When rhombohedral KRbSn2O3 [R-3m] (under biaxial strain of -0.8% in the (0001) plane) is calculated with PET-MAD-S 1.6 (machine-learned potential), the strain energy is 0.926 meV per atom and the mean biaxial stress (tension positive) is -0.837 GPa.